La [P63/mmc, #194], no spin by r²SCAN => density 6.22 g/cm³, cohesive energy 3.92 eV/atom, states at Fermi level 1.785 per eV per atom [observed: La (hexagonal, P63/mmc): cohesive energy 4.47 eV per atom; La (α, double hcp, P63/mmc): density 6.146 g/cm³]